- tetragonal ordered Ag2Se0.5S0.5 in I41md, tetragonal: r2SCAN+rVV10 ab-plane effective electron mass 0.31 m_0, c-axis electron effective mass 0.17 m_0
- V4ReRu in P4/mmm: r²SCAN heat of formation -0.39 eV/atom
- hexagonal scandium gallium antimonide (Sc6GaSb2) in P-62m, hexagonal: r²SCAN elastic shear modulus 43.5 GPa, Young modulus 110 GPa, Poisson coefficient 0.26, crystal density 4.70 g/cm3, bulk modulus B 75.5 GPa, A^U 0.04
- monoclinic indium gallium aluminum sulfide (InGa2AlS6) in C2/c, monoclinic: r²SCAN electron effective mass in a direction tilted 7 degrees from the a axis 0.22 m_0, b-axis electron effective mass 0.24 m_0, effective electron mass at 7° to the ab-plane normal 0.27 m_0
- orthorhombic BaCu2Ga5 intermetallic in Immm, orthorhombic: r²SCAN absorptive part of the interband relative permittivity at 3 eV 14, absorptive part of the interband relative permittivity at 5 eV 5.4
- BaGdCuTe3 in Cmcm: r2SCAN+rVV10 shifted to the HSE06 gap calculated blueshift of the absorption onset from the bandgap 0.54 eV, direct-transition absorption onset at α = 10 × 10⁴ cm⁻¹ 2.62 eV, α at 589 nm (direct transitions only) 2.6 per μm, ideal solar cell efficiency for a 0.5 μm thick absorber with direct absorption only 18.0 %
- rhombohedral Ca2Ni7 intermetallic in R-3m, rhombohedral: r²SCAN bulk modulus B0 123 GPa
- PtAs in P-3m1: r²SCAN L* value 81, a* -6, yellowness (b*) -5, metric chroma C*ab 8
- VMoCo6 in P4/mmm: r²SCAN net magnetization 0.36 T, P(EF) -80 %
- cubic Rh2ZnAl intermetallic in Fm-3m, cubic: r²SCAN volume per atom 13.2 A^3/atom
- Yb3Ga5O12 garnet: r²SCAN heat of formation -2.65 eV/atom
- tetragonal YAg4 intermetallic in I4/m, tetragonal: r²SCAN mean Bader effective charge QB of Y 1.70 e, mean Bader effective charge QB of Ag -0.43 e
- monoclinic barium uranium copper arsenide (Ba2UCu2As4) in C2/m, monoclinic: r2SCAN+rVV10 average volume of barium atoms by Bader partitioning 27.5 Å^3, average volume of uranium atoms by Bader partitioning 20.7 Å^3, average volume of copper atoms by Bader partitioning 14.5 Å^3, average volume of arsenic atoms by Bader partitioning 29.5 Å^3
- monoclinic strontium yttrium copper selenide (SrYCuSe3) in P21/m, monoclinic: r2SCAN+rVV10 hull distance 21 meV/atom, cohesive energy per atom 4.88 eV/atom, crystal density 5.27 g/cm3
- tetragonal La4Co2Pd intermetallic in I-42d, tetragonal: r²SCAN 5d-projected electron count per La site in the occupied bands 2.3, DOS-weighted average of E − EF over occupied La 5d states -1.80 eV, 4f-projected electron count per La site in the occupied bands 0.2, DOS-weighted average of E − EF over occupied La 4f states -1.40 eV, 3d-projected electron count per Co site in the occupied bands 8.0, DOS-weighted average of E − EF over occupied Co 3d states -1.40 eV
- SrAs2 in Pnma: r2SCAN+rVV10 L* value 66, a* -2, yellowness (b*) -2, metric chroma C*ab 3
- rhombohedral barium indium nitride (Ba6In5N) in R-3c, rhombohedral: r²SCAN (remark: metallic, and in good metals electrons carry most of the heat) ratio of bulk modulus to shear modulus 1.97, longitudinal wave velocity 2.97 km s⁻¹, transverse wave speed cT 1.63 km s⁻¹, mean acoustic wave velocity 1.82 km s⁻¹, Debye temperature 163 K, minimum lattice thermal conductivity κ_min 0.31 W/mK
- monoclinic Na2BeB2O5 in C2/c, monoclinic: r2SCAN+SOC VB spin splitting 0.00 meV, spin-splitting coefficient αVB 0.00 eV Å, conduction-band spin splitting 0.00 meV, spin-splitting parameter α of the conduction band 0.00 eV Å
- monoclinic Ca8Pt2Ag intermetallic in Cm, monoclinic: r²SCAN elastic constant C11 53.5 GPa, elastic constant C12 17.8 GPa, elastic constant C13 18.7 GPa, elastic constant C22 57.9 GPa, elastic constant C23 17.1 GPa, elastic constant C33 38.5 GPa
- trigonal hafnium rhodium phosphide (HfRh2P2) in P-3m1, trigonal: r²SCAN 5d-projected electron count per Hf site in the occupied bands 3.2, DOS-weighted average of E − EF over occupied Hf 5d states -3.36 eV, 4d-projected electron count per Rh site in the occupied bands 8.2, DOS-weighted average of E − EF over occupied Rh 4d states -3.48 eV, 3p-projected electron count per P site in the occupied bands 3.5, DOS-weighted average of E − EF over occupied P 3p states -5.19 eV
- C26H10F2N4S2 in P-1: r2SCAN+rVV10 average volume of carbon atoms by Bader partitioning 9.6 Å^3, average volume of hydrogen atoms by Bader partitioning 6.1 Å^3, average volume of nitrogen atoms by Bader partitioning 22.3 Å^3, average volume of sulfur atoms by Bader partitioning 24.7 Å^3, average volume of fluorine atoms by Bader partitioning 13.8 Å^3
- orthorhombic yttrium ruthenium boride (YRu2B2) in Fddd, orthorhombic: r²SCAN reflectance at 450 nm 46 %, reflectance at 550 nm 51 %, reflectance at 633 nm 52 %, reflectance at 650 nm 53 %
- Rb2In2Sb3 in P21/c: r2SCAN+rVV10 mean Bader effective charge QB of Rb 0.75 e, mean Bader effective charge QB of In 0.43 e, mean Bader effective charge QB of Sb -0.79 e
- trigonal cesium sodium rhodium hydride (Cs2NaRhH6) in P-3m1, trigonal: r²SCAN unsigned quadrupole coupling constant (QCC) of H 0.067 MHz, highest pure quadrupole resonance frequency of hydrogen 0.053 MHz